Calculations on Ir$_4$In$_3$Sn$_3$ in P2/m with r2SCAN yield a calculated energy band gap of 0.0 eV. Calculations on BaAu (100) in Pnma (film 8.3 angstroms in thickness) with HSE06 yield a calculated energy band gap of 0.0 eV. With HSE06, we obtain for SrY$_2$Ni$_4$Ga$_2$ (010) in C2/m (film 4.1 angstroms in thickness) a calculated energy band gap of 0.0 eV. Calculations on CoGaGe (100) in P4/nmm (film 3.9 angstroms in thickness) with HSE06 yield a calculated energy band gap of 0.0 eV. Calculations on Tl$_4$Cr$_2$F$_2$ICl$_5$ in C2/m with r2SCAN (remark: doubtful) yield a calculated energy band gap of 0.0 eV. With HSE06+D3(BJ), we obtain for a sheet of W2S3Te in C2/m (3 layers) a calculated energy band gap of 1.3 eV. With HSE06, we obtain for Cs$_2$TaF$_2$Br$_4$ (110) in C2/m (film 18.3 angstroms in thickness) a calculated energy band gap of 0.0 eV. Calculations on ordered Sr$_{0.5}$Ca$_{0.5}$Cl$_2$ in Cmmm with TPSSh yield a calculated energy band gap of 6.6 eV. With PBEsol, we obtain for Y$_6$BSe$_3$S$_2$ (010) in C2/m (film 11.7 angstroms in thickness) a calculated energy band gap of 0.0 eV. With HISS, we obtain for MnFe$_2$Ni (100) in I4/mmm (film 6.9 angstroms in thickness) a calculated energy band gap of 0.0 eV. With HSE06, we obtain for Ca$_5$MgSe$_6$ in P$\bar{6}$2m a calculated energy band gap of 3.2 eV. With MVS, we obtain for BeZnSi$_2$P$_4$ in Ama2 a calculated energy band gap of 0.3 eV. With TASK, we obtain for a (110) slab of magnesium acetylide (MgC$_2$) (thickness: approx. 14 Å) a calculated energy band gap of 2.9 eV. Experimentally, bulk CaCuO2 (P4/mmm) has a band gap of 1.5 eV. With HISS, we obtain for CaCuO$_2$ (110) in Cmmm (film 13.5 angstroms in thickness) a calculated energy band gap of 0.0 eV. With HSE06, we obtain for a (100) film of Ni2AuGa (about 9 Å thick (on the ordered crystal's own axes), with Pt for the outermost Ni) a calculated energy band gap of 0.0 eV. With PBEsol, we obtain for ordered Zn$_{0.2}$Hg$_{0.8}$Se$_{0.4}$Te$_{0.6}$ in Cm a calculated energy band gap of 0.0 eV.